Computed values

1. SbPS4 (#20): HISS+SOC theoretical smallest direct gap 3.148 eV
2. Sc3Cu4Ge4 (Immm), Li substituting for Cu, 25% Li: OFR2 D(E) averaged from about 0.4 eV below to about 0.4 eV above EF 0.257 states/eV per atom